Calculated properties

rhombohedral WMg3O6 in R-3, free carriers (electrons) by r²SCAN + SOC (remark: The electrons are so heavy that they may hop rather than move in bands, which the calculation assumes) => Seebeck coefficient at 600 K (doping 1e+18 per cm³) -825 μV/K, Seebeck coefficient at 600 K (doping 1e+19 per cm³) -627 μV/K, Seebeck coefficient at 600 K (doping 1e+20 per cm³) -428 μV/K, Seebeck coefficient at 600 K (doping 1e+21 per cm³) -230 μV/K
trigonal strontium magnesium tantalate in P-3m1, hole carriers by HSE06 + SOC => Seebeck coefficient at 600 K (doping 1e+18 per cm³) 797 μV/K, Seebeck coefficient at 600 K (doping 1e+19 per cm³) 598 μV/K, Seebeck coefficient at 600 K (doping 1e+20 per cm³) 400 μV/K, Seebeck coefficient at 600 K (doping 1e+21 per cm³) 206 μV/K
rhombohedral Ga2MgSe2S2 in R-3m, hole carriers by r²SCAN + SOC => Seebeck coefficient at 600 K (doping 1e+18 per cm³) 743 μV/K, Seebeck coefficient at 600 K (doping 1e+19 per cm³) 545 μV/K, Seebeck coefficient at 600 K (doping 1e+20 per cm³) 348 μV/K, Seebeck coefficient at 600 K (doping 1e+21 per cm³) 156 μV/K
rhombohedral yttrium bromide in R-3, free carriers (electrons) by r²SCAN + SOC => Seebeck coefficient at 600 K (doping 1e+18 per cm³) -786 μV/K, Seebeck coefficient at 600 K (doping 1e+19 per cm³) -588 μV/K, Seebeck coefficient at 600 K (doping 1e+20 per cm³) -389 μV/K, Seebeck coefficient at 600 K (doping 1e+21 per cm³) -191 μV/K
tetragonal ZnPd5Se in P4/mmm, hole carriers by HSE06 + SOC => Seebeck coefficient at 600 K (doping 1e+18 per cm³) 24 μV/K, Seebeck coefficient at 600 K (doping 1e+19 per cm³) 24 μV/K, Seebeck coefficient at 600 K (doping 1e+20 per cm³) 24 μV/K, Seebeck coefficient at 600 K (doping 1e+21 per cm³) 24 μV/K
rhombohedral boron subphosphide in R-3m, hole carriers by r²SCAN + SOC => Seebeck coefficient at 600 K (doping 1e+18 per cm³) 731 μV/K, Seebeck coefficient at 600 K (doping 1e+19 per cm³) 533 μV/K, Seebeck coefficient at 600 K (doping 1e+20 per cm³) 336 μV/K, Seebeck coefficient at 600 K (doping 1e+21 per cm³) 147 μV/K
scotlandite (lead sulfite), hole carriers by HSE06 + SOC => Seebeck coefficient at 600 K (doping 1e+18 per cm³) 668 μV/K, Seebeck coefficient at 600 K (doping 1e+19 per cm³) 470 μV/K, Seebeck coefficient at 600 K (doping 1e+20 per cm³) 274 μV/K, Seebeck coefficient at 600 K (doping 1e+21 per cm³) 100 μV/K
rhombohedral Al4B6O15 in R3, free carriers (electrons) by r²SCAN + SOC => Seebeck coefficient at 600 K (doping 1e+18 per cm³) -520 μV/K, Seebeck coefficient at 600 K (doping 1e+19 per cm³) -323 μV/K, Seebeck coefficient at 600 K (doping 1e+20 per cm³) -144 μV/K, Seebeck coefficient at 600 K (doping 1e+21 per cm³) -32 μV/K